Simulation summary

MoSeS (space group P-3m1), sulfur-site nitrogen by r²SCAN+rVV10 with HSE06 band edges -> transition level above valence band (0/-1) 0.29 eV, transition level below conduction band (0/-1) 1.01 eV
Mg2Pt3O8 (space group C2/m), platinum self-interstitial by hybrid DFT (HSE06) -> transition level above valence band (+2/0) 1.36 eV, transition level below conduction band (+2/0) 1.68 eV, transition level above valence band (0/-1) 1.99 eV, transition level below conduction band (0/-1) 1.05 eV, transition level above valence band (-1/-2) 2.67 eV, transition level below conduction band (-1/-2) 0.37 eV
thortveitite-type Lu2Si2O7, oxygen-site fluorine, direct coordinates 0 0 0.5, Wyckoff symbol 2c by hybrid DFT (HSE06) -> transition level above valence band (+1/-1) 5.14 eV, transition level below conduction band (+1/-1) 1.40 eV
AgZnPS4 (space group Pna21), S vacancy, site 4a at 0.17 0.95 0.85 by DD-RSH-CAM (remark: further charges may be stable) -> transition level above valence band (+2/+1) 0.96 eV, transition level below conduction band (+2/+1) 2.96 eV, transition level above valence band (+1/0) 1.17 eV, transition level below conduction band (+1/0) 2.75 eV
zinc-blende SiC, carbon-site hydrogen by DD-RSH-CAM (remark: further charges may be stable) -> transition level above valence band (+3/+1) 1.05 eV, transition level below conduction band (+3/+1) 1.41 eV, transition level above valence band (+1/0) 2.19 eV, transition level below conduction band (+1/0) 0.26 eV
NH4ScAs2O7 (space group P2_1/c), nitrogen-site sulfur by hybrid DFT (HSE06) (remark: The perfect crystal gains by a distortion that a defect or a carrier set off in another calculation, so it is probably unstable at 0 K, and these numbers are for the undistorted form) -> transition level above valence band (+1/-1) 3.64 eV, transition level below conduction band (+1/-1) 2.25 eV
wurtzite GaSb (space group P6_3mc), vacancy on the gallium sublattice by r²SCAN+rVV10 with HSE06 band edges -> transition level above valence band (0/-1) 0.02 eV, transition level below conduction band (0/-1) 0.72 eV, transition level above valence band (-1/-2) 0.12 eV, transition level below conduction band (-1/-2) 0.62 eV, transition level above valence band (-2/-3) 0.37 eV, transition level below conduction band (-2/-3) 0.37 eV
rock-salt MgO, boron–gallium complex (B_Mg–Ga_Mg) by PBE0 (remark: B_Mg–Ga_Mg(-2) has rearranged away from the named sites; B_Mg–Ga_Mg(-3) has rearranged away from the named sites; the host may rearrange around B_Mg–Ga_Mg(-3); some electrons of B_Mg–Ga_Mg(-3) may be the host's own) -> transition level above valence band (-2/-3) 6.80 eV
2H-WSe2 (space group P6_3/mmc), selenium-site hydrogen by DD-RSH-CAM -> transition level above valence band (+1/0) 0.42 eV, transition level below conduction band (+1/0) 1.10 eV, transition level above valence band (0/-1) 1.09 eV, transition level below conduction band (0/-1) 0.43 eV
cubic spinel ZnAl2S4, sulfur self-interstitial by hybrid DFT (HSE06) -> transition level above valence band (+2/+1) 0.26 eV, transition level below conduction band (+2/+1) 3.17 eV, transition level above valence band (+1/0) 0.88 eV, transition level below conduction band (+1/0) 2.55 eV
NaLuS2 (space group R-3m), vacancy on the lutetium sublattice by hybrid DFT (HSE06) (remark: further charges may be stable) -> transition level above valence band (+2/+1) 0.06 eV, transition level below conduction band (+2/+1) 3.22 eV, transition level above valence band (+1/-1) 1.13 eV, transition level below conduction band (+1/-1) 2.15 eV, transition level above valence band (-1/-3) 1.37 eV, transition level below conduction band (-1/-3) 1.91 eV
DyAl3Cl12 (space group P3112), Cl vacancy, site 6c at 0.01 0.18 0.51 by DD-RSH-CAM (remark: further charges may be stable; 4f levels left out) -> transition level above valence band (+1/-1) 5.29 eV, transition level below conduction band (+1/-1) 2.91 eV
Mg2GeSiN4 (space group Pmn21), Sb on Ge's site by r²SCAN with HSE06 band edges -> transition level above valence band (+1/0) 2.89 eV, transition level below conduction band (+1/0) 1.08 eV, transition level above valence band (0/-1) 3.23 eV, transition level below conduction band (0/-1) 0.73 eV
GaAlSb2 (space group P-4m2), antimony-site oxygen by hybrid DFT (HSE06) -> transition level above valence band (+1/-1) 0.73 eV, transition level below conduction band (+1/-1) 0.36 eV
Li2CaGeO4 (space group I-42m), calcium-site neodymium by r²SCAN with HSE06 band edges (remark: 4f levels left out) -> transition level above valence band (+1/-1) 5.24 eV, transition level below conduction band (+1/-1) 0.94 eV
Gd2S3-type Y2O3, oxygen-site chlorine, direct coordinates 0.03 0.25 0.39, Wyckoff symbol 4c by hybrid DFT (HSE06) -> transition level above valence band (+1/0) 4.26 eV, transition level below conduction band (+1/0) 0.02 eV
rock-salt SrTe (space group Fm-3m), Na on Sr's site by r²SCAN+rVV10 with HSE06 band edges (remark: further charges may be stable) -> transition level above valence band (0/-1) 0.22 eV, transition level below conduction band (0/-1) 2.23 eV
Ca6Sb2AsP (space group P2_1/c), antimony-on-arsenic antisite defect by hybrid DFT (HSE06) -> transition level above valence band (+1/0) 0.00 eV, transition level below conduction band (+1/0) 1.69 eV
BaSb2Se4 (space group P21/c), interstitial Sb by r²SCAN+rVV10 with HSE06 band edges (remark: further charges may be stable) -> transition level above valence band (+3/+1) 0.68 eV, transition level below conduction band (+3/+1) 0.96 eV, transition level above valence band (+1/-1) 1.02 eV, transition level below conduction band (+1/-1) 0.63 eV
KZn2(BO3)Cl2 (space group R32), vacancy on the zinc sublattice by r²SCAN with HSE06 band edges (remark: further charges may be stable) -> transition level above valence band (-1/-2) 2.69 eV, transition level below conduction band (-1/-2) 2.90 eV
MgGeTeO6 (space group P-31c), germanium-on-tellurium antisite defect by hybrid DFT (HSE06) -> transition level above valence band (-1/-2) 2.20 eV, transition level below conduction band (-1/-2) 2.52 eV
Ta2Pd3Se8 (space group Pbam), palladium self-interstitial by hybrid DFT (HSE06) (remark: further charges may be stable) -> transition level above valence band (+1/0) 0.55 eV, transition level below conduction band (+1/0) 0.68 eV
Sr2TaN3 (space group C2/c), tantalum-site vanadium by r²SCAN with HSE06 band edges (remark: further charges may be stable) -> transition level above valence band (+4/+1) 0.01 eV, transition level below conduction band (+4/+1) 3.50 eV, transition level above valence band (+1/0) 0.19 eV, transition level below conduction band (+1/0) 3.32 eV, transition level above valence band (0/-1) 3.04 eV, transition level below conduction band (0/-1) 0.47 eV
AgCuS (space group Pnma), interstitial hydrogen atom by r²SCAN with HSE06 band edges -> transition level above valence band (+1/-1) 0.61 eV, transition level below conduction band (+1/-1) 0.61 eV